Calculated properties

## Si, substitutional Fe atom, charge 0, spin 2, about Cs symmetry, nucleus: Si with 3 Si at 2.34 to 2.35 Å and 1 Fe at 2.39 Å, 2.39 Å from the atom with the most spin
hybrid DFT (HSE06) results
spin-up minus spin-down electron count in the atom's Voronoi cell: 0.121 electrons
net s-electron spin within the atom's projector augmented-wave sphere: 0.005 electrons
PAW-sphere p spin population of the atom: 0.029 electrons
integrated d spin density inside the atomic PAW sphere: 0.003 electrons

## 3C-SiC, carbon divacancy (Vac<sub>C</sub>–Vac<sub>C</sub>), 3C polytype, charge +1, spin 1/2, about Cs symmetry, nucleus: Si with 2 C at 2.02 Å and 3 Si at 2.38 to 2.63 Å, 2.63 Å from the atom with the most spin
PBEsol on HSE06 geometries results
spin-up minus spin-down electron count in the atom's Voronoi cell: 0.103 electrons

## monoclinic HfO2 (P21/c), B on Hf's site, charge 0, spin 1/2, about C1 symmetry, nucleus: Hf with 7 O at 2.02 to 2.35 Å, 2.11 Å from the atom with the most spin
DD-PBE0 on HSE06 geometries results
spin-up minus spin-down electron count in the atom's Voronoi cell: -0.014 electrons

## beta-Si<sub>3</sub>N<sub>4</sub>, P–vacancy complex (P<sub>Si</sub>–Vac<sub>N</sub>), charge -1, spin 1/2, on the N site with 3 Si at a mean 1.74 Å, about C1 symmetry, nucleus: Si with 4 N at 1.71 to 1.74 Å, 3.03 Å from the atom with the most spin
hybrid DFT (HSE06) results
remark: this charge is never the stable one
spin-up minus spin-down electron count in the atom's Voronoi cell: 0.011 electrons
net s-electron spin within the atom's projector augmented-wave sphere: 0.003 electrons
PAW-sphere p spin population of the atom: 0.005 electrons
integrated d spin density inside the atomic PAW sphere: 0.001 electrons

## alpha-quartz SiO<sub>2</sub> (#154), Mg substitutional on Si, charge -1, spin 1/2, about C1 symmetry, nucleus: Si with 4 O at 1.60 to 1.62 Å, 3.5 Å from the atom with the most spin
r2SCAN on HSE06 geometries results
remark: HSE06, which gave the structure, may spread the hole too far
spin-up minus spin-down electron count in the atom's Voronoi cell: 0.000 electrons